Simulation summary

a-HfO2/a-SiO2 stack, O atom (bonded to 3 Hf at 2.01 to 2.10 Å; 3.1 Å from the defect's centre; 2.7 Å into the amorphous HfO2 from the interface) at an O vacancy with added 2 H (charge -2; 1.1 Å into the amorphous HfO2 from the interface) in a stack
functional: PBEsol ΔSCF on HSE06 geometries
remark: atoms' shifts narrowly missed their lab check; one small model of the interface
core-level O 1s binding-energy shift (relative to the same atom without the defect): -0.68 eV
initial-state part of the O 1s shift (relative to the same atom without the defect): -0.65 eV
final-state (screening) part of the O 1s shift (relative to the same atom without the defect): -0.03 eV